Compound; Space group; System; Theory; Result
AlBN₂; -; (112̄0) slab, thickness ≈ 7 Å, indices referred to the ordered cell, In substituted for the outermost Al; PBEsol; theoretical band gap 0.70 eV
ordered Ta₀.₃₇₅Nb₀.₆₂₅N; #156; -; PBE; density of states within about 0.4 eV of the Fermi level 0.101 states/eV per atom